Simulation summary

r2SCAN predicts that CdGaCsBr6 (P312, #149) (remark: doubtful) has a hole mass (harmonic mean over directions) of 2.019 m_e.

r2SCAN predicts that Cs3FrCl4 (Cmmm, #65) (remark: doubtful) has a hole mass (harmonic mean over directions) of 1.877 m_e.